Calculated properties

compound & functional & nearest-neighbor distance from adsorbate Rh to surface Rh [Å] & nearest surface Rh distance from adsorbate C [Å] & nearest surface Rh distance from adsorbate Cl [Å] & max. Rh-C bond length (adsorbate) [Å] & C–O bond length in the adsorbate [Å] & Rh–Cl bond length in the adsorbate [Å] \\
\hline
RhCl(CO)2/Rh(111) adsorption system & rev-vdW-DF2 & 2.50 & 1.94 & 2.50 & 2.02 & 1.18 & 2.59 \\